Computed values

1. silanol-terminated SiO₂ (α-cristobalite, (101) face) with 4.9 single ≡Si–OH sites per nm², N atom (in C8H17N2Ni; bonded to 2 C and Ni; accepting an H bond from O; one of 2 alike) of the adsorbed product of the step O-H* + Ni(iPr-amd)2 → O-Ni(iPr-amd)* + HiPr-amd (iPr-amd = N,N'-diisopropylacetamidinato), adsorbed at an areal density of 0.61/nm²: HSE06 ΔSCF on r²SCAN+rVV10 geometries (remark: not checked against measurements; the product may have lower forms) N 1s CLS relative to N coordinated to 3 H in an isolated NH₃ molecule -1.89 eV
2. Si₃N₄/Al₀.₂₅Ga₀.₇₅N system (polar Al₀.₂₅Ga₀.₇₅N orientations), N atom (bonded to 2 Al at 1.84 to 1.94 Å and 2 Ga at 1.90 to 1.91 Å; 4.6 Å from the defect's centre; 1.3 Å into the Al0.25Ga0.75N from the interface at the N face (000-1) of Al0.25Ga0.75N) at an N vacancy (charge +3; 5.8 Å into the Al0.25Ga0.75N from the interface at the N face (000-1) of Al0.25Ga0.75N) in a stack: HSE06 ΔSCF (remark: atoms' shifts narrowly missed their lab check; one small model of the interface) N 1s core-level shift relative to the same atom in the defect-free structure 1.92 eV
3. sandwich of non-crystalline Al₂O₃ between TiN(001) slabs (oxygen content raised by 5.2 atoms per nm²), N atom (bonded to 5 Ti at 2.04 to 2.20 Å; 2.3 Å from the defect's centre; in the electrode's outer plane) at Si on Al's site (2.2 Å into the amorphous Al2O3 from the electrode's outer plane) in a stack: r²SCAN ΔSCF (remark: atoms' shifts narrowly missed their lab check; one small model of the interface; the stack has a lower, rebuilt form) N 1s core-level shift relative to the same atom in the defect-free structure 0.05 eV
4. SiO2 on GaN(1-100), N atom (bonded to 1 Si at 1.76 Å and 3 Ga at 1.93 to 2.00 Å; 2.0 Å from the defect's centre; 0.9 Å into the GaN from the interface) at a Ga dangling bond (backed by three N) (charge 0; spin moment 1 μB; 0.7 Å into the GaN from the interface) in a stack: PBEsol ΔSCF on HSE06 geometries (remark: atoms' shifts narrowly missed their lab check; one small model of the interface; the mean of any spin-split line) N 1s core-level shift relative to the mean binding energy inside defect-free GaN -0.06 eV
5. bare TiN (100) substrate, N atom (in C4H12NSi; bonded to H, C and Si, and to Ti of the surface) of the adsorbed product of the step SiH2(NHtBu)2 → SiH2(NHtBu)* + NHtBu*, adsorbed at an areal density of 0.86/nm²: r²SCAN ΔSCF on r²SCAN+rVV10 geometries (remark: not checked against measurements; the program warned about the relaxation's electronic state; the product may have lower forms; the hole is probably overscreened in this small cell) core-level N 1s binding-energy shift (relative to N bonded to H, C and Si in gaseous SiH2(NHtBu)2, after adding the adsorbate-free surface's work function) -1.03 eV, final-state (screening) part of the N 1s shift (relative to N bonded to H, C and Si in gaseous SiH2(NHtBu)2, after adding the adsorbate-free surface's work function) -2.19 eV
6. bare (111)-oriented palladium surface, N atom (in C6H18N3Ti; bonded to 2 C and Ti, and to Pd of the surface; one of 2 alike) of the adsorbed product of the step Ti(NMe2)4 → Ti(NMe2)3* + NMe2*, adsorbed at an areal density of 0.95/nm²: PBEsol ΔSCF on r²SCAN+rVV10 geometries (remark: not checked against measurements; the product may have lower forms) N 1s binding energy shift with respect to N bound to 2 C and one Ti in gas-phase TDMAT (work function of the adsorbate-free surface added) 0.64 eV
7. bare wurtzite ZnO(101̄0) surface, N atom (in C2H6N; bonded to 2 C, and to 2 Zn of the surface) of the adsorbed product of the step ZrCp(NMe2)3 → Zr(C5H5)(NMe2)2* + NMe2*, adsorbed at an areal density of 0.75/nm²: HSE06 ΔSCF on r²SCAN+rVV10 geometries (remark: not checked against measurements; the product may have lower forms) N 1s core-level binding-energy shift relative to N bonded to 2 C and Zr in gaseous ZrCp(NMe2)3, averaged over 3 such atoms 0.00 eV
8. bare α-Al2O3(0001), N atom (bonded to H and 2 C, and to Al of the surface) of intact adsorbed HNEt2, coverage 0.73 per nm²: r²SCAN ΔSCF on r²SCAN+rVV10 geometries (remark: not checked against measurements) core-level N 1s binding-energy shift (relative to N bonded to H and 2 C in gaseous HNEt2) 1.38 eV, initial-state part of the N 1s shift (relative to N bonded to H and 2 C in gaseous HNEt2) 2.45 eV, final-state (screening) part of the N 1s shift (relative to N bonded to H and 2 C in gaseous HNEt2) -1.07 eV
9. Al2O3 on GaN(0001), N atom (bonded to 3 Ga at 1.84 to 1.87 Å; 2.0 Å from the defect's centre; 4.2 Å into the GaN from the interface at the Ga face (0001) of GaN) at a Ga vacancy (charge +2; spin moment 1 μB; 3.4 Å into the GaN from the interface at the Ga face (0001) of GaN) in a stack: PBEsol ΔSCF on HSE06 geometries (remark: atoms' shifts narrowly missed their lab check; one small model of the interface; the glass has partly ordered; the mean of any spin-split line; includes a wider rearrangement of the stack; atoms move off their sites; not converged with the cell's size) N 1s core-level shift relative to the mean binding energy inside defect-free GaN -1.16 eV
10. bare (111)-oriented copper surface, N atom (bonded to 2 C and Mo, and to Cu of the surface; one of 2 alike) of intact adsorbed Mo(NtBu)2(NMe2)2, adsorbed at an areal density of 0.67/nm²: PBEsol ΔSCF on r²SCAN+rVV10 geometries (remark: not checked against measurements) core-level N 1s binding-energy shift (relative to N bonded to 2 C and Mo in gaseous Mo(NtBu)2(NMe2)2, after adding the adsorbate-free surface's work function) 0.43 eV
11. SiO2 on Si3N4 (model 2), N atom (bonded to 4 Si at 1.80 to 2.03 Å; 2.0 Å from the defect's centre; 5.5 Å into the amorphous Si3N4 from the other interface) at a Si dangling bond (backed by three N) (charge +1; 6.4 Å into the amorphous Si3N4 from the interface) in a stack: HSE06 ΔSCF (remark: atoms' shifts narrowly missed their lab check; one small model of the interface) N 1s core-level shift relative to the same atom in the defect-free structure 1.69 eV
12. pristine β-Si₃N₄(101̄0), N atom (in C6H17HfN3; bonded to 2 C and Hf; one of 2 alike) of reacted Hf(NMe2)4 (split into C6H17HfN3 (on N and Si), H (on N) and C2H6N (on Si)), adsorbed at an areal density of 0.76/nm²: HSE06 ΔSCF on r²SCAN+rVV10 geometries (remark: not checked against measurements; other products may be lower) N 1s binding energy shift relative to N bonded to 2 C and one Hf in gas-phase TDMAH 1.01 eV
13. p(2×1)-O/Mo(110) (0.5 ML, threefold hollow), N atom (in C3H8N; bonded to 2 C, and to 2 Mo of the surface) of reacted Zr(NEtMe)4 (split into C9H24N3Zr (on Mo and O) and C3H8N (on Mo)), adsorbed at an areal density of 0.55/nm²: RPBE ΔSCF on r²SCAN+rVV10 geometries (remark: not checked against measurements; other products may be lower) core-level N 1s binding-energy shift (relative to N bonded to 2 C and Zr in gaseous Zr(NEtMe)4, after adding the adsorbate-free surface's work function) 0.50 eV
14. OH-terminated m-ZrO₂(1̄11) (4.5 bridging OH nm⁻²), N atom (bonded to 2 H and N; donating an H bond to O) of intact adsorbed N2H4, adsorbed at an areal density of 0.75/nm²: HSE06 ΔSCF on r²SCAN+rVV10 geometries (remark: not checked against measurements) N 1s BE shift (reference: N attached to N and 2 H in N₂H₄ vapor) -0.96 eV
15. Si₃N₄/GaN system (polar GaN orientations), N atom (bonded to 3 Si at 1.75 to 1.95 Å; 2.4 Å from the defect's centre; 3.6 Å into the amorphous Si3N4 from the interface at the N face (000-1) of GaN) at interstitial H (charge +1; 1.9 Å into the amorphous Si3N4 from the interface at the N face (000-1) of GaN) in a stack: r²SCAN ΔSCF on HSE06 geometries (remark: atoms' shifts narrowly missed their lab check; one small model of the interface; includes this model's interface dipole) N 1s core-level shift relative to the mean binding energy inside defect-free GaN 1.30 eV
16. Si₃N₄-covered Si(111), N atom (bonded to 1 H at 1.02 Å and 2 Si at 1.67 to 1.83 Å; 2.8 Å from the defect's centre; 1.1 Å into the amorphous Si3N4 from the interface) at an N vacancy (charge +1; 2.2 Å into the amorphous Si3N4 from the interface) in a stack: PBEsol ΔSCF on HSE06 geometries (remark: atoms' shifts narrowly missed their lab check; one small model of the interface) N 1s CLS vs. mean BE inside defect-free a-Si₃N₄ 1.40 eV, ΔE_init(N 1s) relative to the mean binding energy inside defect-free a-Si₃N₄ 1.69 eV, final-state shift ΔE_FS(N 1s) vs. the mean line inside a-Si₃N₄ without the defect -0.29 eV
17. 2H-aluminum nitride, Hf(Al)-Hf(Al) complex, charge -2, atom: N with 2 Al at 1.76 to 1.83 Å and 2 Hf at 2.10 Å, 2.1 Å from the defect: HSE06 ΔSCF on r²SCAN geometries (remark: such values missed their lab check) N 1s core-electron binding energy shift (ΔCEBE) relative to the pristine lattice -2.36 eV
18. Ru(0001), with a full layer of H in fcc hollows, N atom (bonded to 2 H and C, and to Ru of the surface) of intact adsorbed MeNH2, coverage 0.99 per nm²: RPBE ΔSCF on r²SCAN+rVV10 geometries (remark: not checked against measurements) core-level N 1s binding-energy shift (relative to N bonded to 2 H and C in gaseous MeNH2, after adding the adsorbate-free surface's work function) -0.60 eV
19. bare GaN (101̄0) substrate, N atom (bonded to 2 C and Sn, and to Ga of the surface; one of 2 alike) of intact adsorbed Sn(NMe2)4, adsorbed at an areal density of 1.01/nm²: r²SCAN ΔSCF on r²SCAN+rVV10 geometries (remark: not checked against measurements) N 1s XPS peak shift in binding energy, referenced to the N site bonded to 2 C and Sn in the gas-phase TDMASn precursor 0.17 eV, initial-state contribution to ΔE_B(N 1s), referenced to the N site with one Sn and 2 C neighbors in Sn[N(CH3)2]4(g) 1.56 eV, core-hole screening contribution to the nitrogen 1s shift relative to N bonded to 2 C and Sn in gaseous Sn(NMe2)4 -1.39 eV
20. bare cubic TaN(100), distorted, N atom (bonded to 2 C and Ta, and to Ta of the surface; N-C 1.47 Å, N-Ta 2.27 Å, N-surface Ta 2.33 Å) of intact adsorbed Ta(NMe2)5, coverage 0.65 per nm²: RPBE ΔSCF on r²SCAN+rVV10 geometries (remark: not checked against measurements; the thin slab distorts; the surface is metastable, as it has a lower form; partly dissociated, with a bond stretched by over 18%; the slab is probably too thin, so it may be 0.4 eV off) core-level N 1s binding-energy shift (relative to N bonded to 2 C and Ta in gaseous Ta(NMe2)5, a mean over 5 such atoms, after adding the adsorbate-free surface's work function) -0.42 eV
21. bare Ir(111), N atom (bonded to 2 C and Zr, and to Ir of the surface; one of 3 alike) of intact adsorbed ZrCp(NMe2)3, coverage 0.98 per nm²: PBEsol ΔSCF on r²SCAN+rVV10 geometries (remark: not checked against measurements; at best metastable, as a reacted form is lower) core-level N 1s binding-energy shift (relative to N bonded to 2 C and Zr in gaseous ZrCp(NMe2)3, a mean over 3 such atoms, after adding the adsorbate-free surface's work function) 1.63 eV
22. bare (111)-oriented platinum surface, N atom (in NH; bonded to H, and to 3 Pt of the surface) of the adsorbed product of the step NH2* → NH* + H* (earlier: NH2 is adsorbed alone), adsorbed at an areal density of 0.94/nm²: r²SCAN ΔSCF on r²SCAN+rVV10 geometries (remark: not checked against measurements; the program warned about the relaxation's electronic state; the product may have lower forms) E_B(N 1s) + Φ(adsorbate-free surface) − E_B(N 1s of N bonded to 3 H in gas-phase NH₃) -1.69 eV, initial-state N 1s binding energy shift (vs. N bound to 3 H in gaseous NH₃, work function of the adsorbate-free surface added) 3.93 eV, final-state (FS) term of the N 1s CLS (ref. N bound to 3 H in NH₃ gas, adsorbate-free surface WF added) -5.62 eV
23. anatase TiO₂(001) hydroxylated to 4.7 terminal OH groups/nm², N atom (bonded to 2 C and Si, and to Ti of the surface) of intact adsorbed SiMe2(NMe2)2, adsorbed at an areal density of 0.78/nm²: r²SCAN ΔSCF on r²SCAN+rVV10 geometries (remark: not checked against measurements; the real surface's full reconstruction is left out; at best metastable, as a reacted form is lower) N 1s BE shift referenced to N attached to 2 C and one Si in BDMADMS vapor 0.38 eV, initial-state N 1s CLS (ref.: N bonded to 2 C and Si in gas-phase BDMADMS) 2.06 eV, core-hole screening component of the N 1s XPS chemical shift (relative to N with 2 C and one Si as bonded neighbors in SiMe2(NMe2)2 vapor) -1.68 eV
24. amorphous HfO₂ with 6.7 OH groups/nm², N atom (in C12H33HfN4; bonded to H, 2 C and Hf) of reacted Hf(NEtMe)4 (turned into C12H33HfN4 (with H from the slab, on O)), adsorbed at an areal density of 0.42/nm²: PBEsol ΔSCF on r²SCAN+rVV10 geometries (remark: not checked against measurements; one small patch, and a learned potential made the glass; other products may be lower) N 1s core-level shift relative to N bonded to 2 C and one Hf in gas-phase Hf(NEtMe)4 1.08 eV